Simulation summary

zinc-blende ZnS(110), with one H2S for each top Zn, a third of them split into SH and H, reaction S-H* + HfCl4 → S-HfCl3* + HCl (first ligand exchange), 1.22 nm² surface cell by HSE06-D3(BJ)//r²SCAN+rVV10 (remark: r2SCAN+rVV10 missed its lab check on barriers) → activation barrier (from the adsorbed state) 0.74 eV, transition-state energy (relative to the separated reactants) -0.53 eV, reverse barrier (from the adsorbed products) 0.03 eV, overall barrier (largest rise from any state to a later one, desorption included) 0.93 eV
Ge(100)-(2×1)-H with singly H-terminated dimer atoms, reaction Ge-H* + HfCl4 → Ge-HfCl3* + HCl (ligand exchange on a hydrogen-ended surface), 1.28 nm² surface cell by HSE06-D3(BJ)//r²SCAN+rVV10 (remark: not checked against measurements) → activation barrier (from the adsorbed state) 1.47 eV, transition-state energy (relative to the separated reactants) 0.68 eV, reverse barrier (from the adsorbed products) 0.24 eV, overall barrier (largest rise from any state to a later one, desorption included) 1.65 eV
α-cristobalite SiO2(101) with a single-silanol density of 4.9 nm⁻², reaction O-GaMe2* + O → O-GaMe(CH2)* + OH (hydrogen abstraction by a radical; following O-H* + GaMe3 → O-GaMe2* + CH4; the grafted Ga is bonded to one O and one OH of the surface), 1.63 nm² supercell by HSE06-D3(BJ)//r²SCAN+rVV10 (remark: not checked against measurements) → activation barrier (from the adsorbed state) 0.17 eV, transition-state energy (relative to the separated reactants) -0.02 eV, reverse barrier (from the adsorbed products) 0.30 eV, overall barrier (largest rise from any state to a later one, desorption included) 0.28 eV
pristine (100) surface of TiN, reaction Mo(C6H6)2 → C12H11Mo* + H* (by C-H scission, on the surface's metal atoms) at a full inhibitor layer of aniline (bound by aniline → C6H6N* + ½ H2; 4.5 per nm²), less one molecule per cell,, 1.78 nm² supercell by optB88-vdW//r²SCAN+rVV10 (remark: not checked against measurements; other bonds change too) → activation barrier (from the adsorbed state) 1.16 eV
amorphous Si2N2O with 1.7 NH2, 3.4 OH and 3.4 NH per nm², etch step (*NH)2(*O)Si(OH) + HF(g) → (*NH)2SiF(OH) + *OH (HF breaking the Si-O back bond, with a neighbouring group of the surface as the proton's relay), at the Si that starts bonded to O at 1.62, O at 1.66, N at 1.70 and N at 1.73 Å, whose 1.66 Å bond breaks, 1.18 nm² cell by r²SCAN+rVV10 (remark: this method missed its lab check on barriers; a higher saddle may lie on the way; its edge-sharing tetrahedra may be unusually reactive; one patch of a glass that a learned potential made; one site of one small amorphous model; the saddle covers only a later part of the step; the surface is metastable, as it has a lower form) → activation barrier (from the adsorbed state) 2.21 eV, transition-state energy (relative to the separated reactants) 1.69 eV
amorphous Si3N4 with 4.3 F and 4.3 NH per nm², reaction SiMe3(NMe2) → SiMe3* + NMe2* (opening one of the surface's Si-N bonds; SiMe3(NMe2) = (dimethylamino)trimethylsilane), 1.16 nm² cell by HSE06-D3(BJ)//r²SCAN+rVV10 (remark: r2SCAN+rVV10 missed its lab check on barriers; its edge-sharing tetrahedra may be unusually reactive; one patch of a glass that a learned potential made; the saddle covers only part of the step; the slab has a lower form) → activation barrier (from the adsorbed state) 1.00 eV, transition-state energy (relative to the separated reactants) 0.15 eV
Si0.5Ge0.5(100)(2×1) with one F per dimer atom, etch step (*Ge)2SiF2 + HF(g) → (*Ge)SiF3 + *GeH (HF breaking the Si-Ge back bond; once the site has reacted with 1 F2), one Si at the site coordinated before the step to F at 1.58 and 1.59 Å and Ge at 2.37 and 2.37 Å, 1.22 nm² simulation cell by HSE06-D3(BJ)//r²SCAN+rVV10 with a CCSD(T) cluster correction (remark: r2SCAN+rVV10 missed its lab check on barriers; one random arrangement of the alloy) → activation barrier (from the adsorbed state) 1.69 eV, transition-state energy (relative to the separated reactants) 1.29 eV, reverse barrier 2.31 eV
Si(100)-(2×1), with one H on each dimer atom, reaction PCl3 → PCl2* + Cl*, 1.18 nm² cell by r²SCAN+rVV10 (remark: this method missed its lab check on barriers) → activation barrier (from the adsorbed state) 1.48 eV, transition-state energy (relative to the separated reactants) 1.16 eV
bare Si(001)-2×1 surface with one P atom buried just below the reaction site, reaction GeH4(g) → GeH3* + H* (dissociative adsorption) at the two atoms of one dimer (bare Si and bare Si), 2.36 nm² surface cell by RPBE//r²SCAN+rVV10 (remark: r2SCAN+rVV10 missed its lab check on barriers) → activation barrier (from the adsorbed state) 0.35 eV, transition-state energy (relative to the separated reactants) 0.38 eV, reverse barrier 2.20 eV
amorphous Ta2O5 surface with an OH density of 4.7 nm⁻², reaction C5H7O2* + H* → Hacac at a full inhibitor layer of acetylacetone (enol) (bound by Hacac + OH* → C5H7O2* + H2O; 3.1 per nm²), 1.27 nm² supercell by ωB97M-V//r²SCAN+rVV10 (remark: r2SCAN+rVV10 missed its lab check on layers' densities and losses; a higher saddle may lie on the way; one patch of a glass that a learned potential made; other bonds change too; the slab has a lower form) → activation barrier 1.42 eV
LiF(100), ligand transfer F* + AlCl(CH3)2 → CH3* + AlFCl(CH3), which hands CH3 to a top Li atom (originally bonded to 5 F), 1.18 nm² surface cell by RPBE//r²SCAN+rVV10 (remark: r2SCAN+rVV10 missed its lab check on barriers; a higher saddle may lie on the way; a lower path may exist) → activation barrier (from the adsorbed state) 2.28 eV, transition-state energy (relative to the separated reactants) 1.82 eV, reverse barrier (from the adsorbed products) 0.78 eV, overall barrier (largest rise from any state to a later one, desorption included) 2.28 eV
clean Ge-terminated Si(001)-(2×1), reaction In (adatom) + Ge (top layer) → In (top layer) + Ge (adatom) (an adatom's exchange into the top layer), 2.36 nm² surface cell by rev-vdW-DF2//r²SCAN+rVV10 (remark: not checked against measurements; its electronic state is in doubt) → activation barrier 1.39 eV, reverse barrier 0.35 eV
amorphous TiO2 surface with an OH density of 4.1 nm⁻², reaction C3H9OSi* + H2O → C3H10OSi + OH* at a full inhibitor layer of (dimethylamino)trimethylsilane (bound by SiMe3(NMe2) + H* → SiC3H9* + C2H7N; 3.4 per nm²), 1.46 nm² supercell by HSE06-D3(BJ)//r²SCAN+rVV10 (remark: r2SCAN+rVV10 missed its lab check on layers' densities and losses; one patch of a glass that a learned potential made) → activation barrier (from the adsorbed state) 0.86 eV, transition-state energy (relative to the separated reactants) 0.47 eV, reaction energy (from the separated reactants to the adsorbed products) 0.37 eV, reaction energy (from the separated reactants to the separated products) 0.81 eV, desorption energy of the gaseous product 0.44 eV
clean Si(001)-(2×1) surface, reaction SiH3CH3(g) → SiH2CH3* + H* (dissociative adsorption; SiH2CH3 goes to the As atom and H to the Si atom) at the two atoms of one dimer (bare Si and bare As), 2.36 nm² surface cell by RPBE//r²SCAN+rVV10 (remark: r2SCAN+rVV10 missed its lab check on barriers) → activation barrier (from the adsorbed state) 0.68 eV, transition-state energy (relative to the separated reactants) 0.64 eV, reverse barrier 1.35 eV
CuCl(110), ligand transfer Cl* + H(Me2amd) → Me2amd* + HCl (Me2amd = N,N'-dimethylacetamidinate), which hands Me2amd to a top Cu atom (originally bonded to 3 Cl), 1.60 nm² surface cell by rev-vdW-DF2//r²SCAN+rVV10 (remark: r2SCAN+rVV10 missed its lab check on barriers; a higher saddle may lie on the way; the whole slab distorted, so it may not be the real surface) → activation barrier (from the adsorbed state) 1.37 eV, transition-state energy (relative to the separated reactants) 0.08 eV, reverse barrier (from an intermediate) 0.46 eV
m-HfO2(001), clean surface, etch step CH2F2(g) → CH2F (on 1 Hf and 1 O) + F (on 2 Hf) (CH2F2 breaking its C-F bond), 1.06 nm² surface cell by HSE06-D3(BJ)//r²SCAN+rVV10 (remark: not checked against measurements; the surface is metastable, as it has a lower form) → activation barrier (from the adsorbed state) 1.23 eV, transition-state energy (relative to the separated reactants) 0.57 eV, reverse barrier 3.90 eV
GaN(10-10) (clean surface), etch step CH3F(g) → CH3 (on 1 N) + F (on 1 Ga) (CH3F breaking its C-F bond), 0.99 nm² surface cell by HSE06-D3(BJ)//r²SCAN+rVV10 (remark: not checked against measurements) → activation barrier (from the adsorbed state) 1.46 eV, transition-state energy (relative to the separated reactants) 0.88 eV, reverse barrier 3.77 eV
H/4H-SiC(0001) (one H on every first-layer Si), reaction Si-H* + SiMe3(NMe2) → Si-NMe2* + SiHMe3 (SiMe3(NMe2) = (dimethylamino)trimethylsilane), 0.98 nm² supercell by optB88-vdW//r²SCAN+rVV10 (remark: r2SCAN+rVV10 missed its lab check on barriers; on the hexagonally stacked one of this polytype's two terraces) → activation barrier (from the adsorbed state) 3.43 eV, transition-state energy (relative to the separated reactants) 2.85 eV
Co(0001) (clean surface), reaction MoCl5 → MoCl5* (between the inhibitors) at a full inhibitor layer of acetic acid (bound by AcOH → C2H3O2* + ½ H2; 6.8 per nm²), less one molecule per cell,, 1.47 nm² supercell by optB88-vdW//r²SCAN+rVV10 (remark: not checked against measurements; the adsorbed precursor is ionized, so this holds only at about one per cell; the inhibitors move aside, over an unknown barrier; the top may be a constrained point on the way into the layer) → activation barrier (from the adsorbed state) 0.18 eV
Mo(110) (clean surface), reaction Hthd → C11H19O2* + H* (by C-H scission; Hthd = 2,2,6,6-tetramethyl-3,5-heptanedione (enol)), 1.54 nm² supercell by r²SCAN+rVV10 (remark: this method missed its lab check on barriers) → activation barrier (from the adsorbed state) 0.72 eV, transition-state energy (relative to the separated reactants) -2.43 eV
clean (111) surface of Rh, reaction N2H4 → NHNH2* + H* (dissociative adsorption), 0.99 nm² surface cell by RPBE//r²SCAN+rVV10 (remark: r2SCAN+rVV10 missed its lab check on barriers; its electronic state is in doubt; r2SCAN+rVV10's magnetism here may be an artefact) → activation barrier (from the adsorbed state) 0.88 eV, transition-state energy (relative to the separated reactants) 0.31 eV, reverse barrier 0.79 eV
clean AlAs (110), reaction AsH2C(CH3)3(g) → AsHC(CH3)3* + H* (dissociative adsorption; AsHC(CH3)3 goes to the Al atom and H to the As atom) at two bonded surface atoms (bare Al and bare As), 1.36 nm² surface cell by RPBE//r²SCAN+rVV10 (remark: r2SCAN+rVV10 missed its lab check on barriers) → activation barrier (from the adsorbed state) 1.15 eV, transition-state energy (relative to the separated reactants) 0.86 eV, reverse barrier 0.82 eV
InP(001)-(2×2), H-covered, reaction GaCH3(g) + H* → GaH(CH3)* (insertion in a surface bond) at a surface P atom, one hydrogen atom per dimer, 1.39 nm² surface cell by HSE06-D3(BJ)//r²SCAN+rVV10 (remark: not checked against measurements) → activation barrier (from the adsorbed state) 0.52 eV, transition-state energy (relative to the separated reactants) -0.35 eV, reverse barrier 1.38 eV
bare WC(0001), ending in W, etch step NF3(g) → F (on 3 W) + NF2 (on 1 W) (NF3 breaking its N-F bond), 0.88 nm² cell by r²SCAN+rVV10 (remark: not checked against measurements) → activation barrier (from the adsorbed state) 0.13 eV, transition-state energy (relative to the separated reactants) -0.46 eV, reverse barrier 3.70 eV, overall barrier (largest rise from any state to a later one) 0.13 eV